First-principles data

At the r²SCAN level, the W-S pair (W on Cu's site and S on Cu's site) in Cu [Fm-3m] (108-site supercell, 2.38 Å apart, on lattice sites 2.53 Å apart, sharing 4 host neighbours) shows a minimum S-Cu distance of 2.49 angstrom and a distance of the sulfur atom from its nominal lattice position of 0.09 angstrom.